First-principles data

r2SCAN on r2SCAN+rVV10 geometries run on free-standing (101) slab of nonpolar orthorhombic (Pbcn) Hf₀.₅Zr₀.₅O₂ with 8 cation layers, indexed with a = 4.9 Å, b = 5.7 Å, c = 5.2 Å, alternating Hf/Zr layers, coverage of 3 H₂O per 41 Å² surface cell on each side (remark: the same calculation in r2SCAN+rVV10 missed its lab check) finished: specific surface energy (mean of both faces, relative to the crystal and free H2O at 0 K) = -0.11 J m⁻²